DFT results

YAH (YAlO3)
functional: HSE06@PBE
calculated band gap: 5.40 eV